At the PET-OMAD-S (machine-learned potential) level, the (100) surface of Nb2In5 (P4/mbm) (15.0 Å film) shows a surface formation energy of 1.4 J m-2. According to HSE06, Ca2GeTe3 (Immm) has a calculated VBM–CBM gap of 1.6 eV. According to HSE06, tetragonal Ta$_5$W (P4/mmm, No. 123) has a calculated VBM–CBM gap of 0.0 eV. At the SevenNet-0 (machine-learned potential) level, a (100)-oriented surface of tetragonal TiPtNiZn (I$\bar{4}$m2, No. 119) (film 3.8 angstroms in thickness) shows a surface formation energy of 1.3 J m-2. At the r2SCAN level, the (10-10) surface of Zr2Ni4ZnAl (P-3m1) (14.1 Å film) shows a work function Φ of 3.8 eV. According to PBEsol, Lu substituting for Mg (4-fold site) in Mg3BN3 (P63/mmc) (1 in 24) has a unit cell dimension a of 3.572 Å, a length of lattice vector c of 15.95 Å, a doped-site bond distance d$_{avg}$, averaged over the 4 nearest neighbours of 2.187 Å and a change in average atomic volume of 1.487 %. At the HSE06 level, a (101) film of Zr2Ge (about 10 Å thick, with Si for the outermost Ge) (remark: doubtful: this k-mesh is coarse for a metal) shows a work function Φ of 3.3 eV. According to PET-OMAD-S (machine-learned potential), the (100) surface of CdSnWO6 (P42nm) (9.7 Å film) has a surface formation energy of 0.9 J m-2.